{"compound": "GaAs", "space_group": "F-43m, #216", "system": "Be substituting for Ga at an undissociated screw dislocation, Burgers vector 1/2⟨110⟩, line along ⟨110⟩, core structure: glide set, reconstructed with a double period, one defect per 16.0 Å of line", "method": "DFT (r2SCAN)", "Be nearest-neighbour distance at the dislocation core (q = -1) [Å]": 2.20, "Löwdin Q(Be), core site, charge state -1 [e]": 1.34, "distance of the lowest-energy site from the dislocation core centre, charge state -1 [Å]": 1.4, "excess Voronoi volume, in the undecorated dislocation core, of the lowest-energy site for defect charge -1 [%]": 5.5}